Task: estimate the HSE06 result for Pd3Pt2 [I4/mmm] (+0.5% biaxial strain parallel to (110)).
Answer: density of states within about 0.2 eV of the Fermi level 1.331 states/eV per atom, energy relative to the unstrained cell 0.145 meV/atom and mean in-plane stress, positive in tension 0.436 GPa

Task: estimate the HISS result for TaV2SiC4 [P3m1].
Answer: density of states within about 0.2 eV of the Fermi level 0.381 states/eV per atom

Q: What does r2SCAN+rVV10 give for Pt5Ru [Cmmm] (in the unit cell of RuIr5)?
A: The density of states within about 0.2 eV of the Fermi level is 1.340 states/eV per atom.

Q: What does HSE06 give for Co2EuGe2 [I4/mmm]?
A: The density of states within about 0.2 eV of the Fermi level is 0.255 states/eV per atom, the spin polarisation near the Fermi level is 17.92 % and the largest spin moment on one atom is 6.930 μB.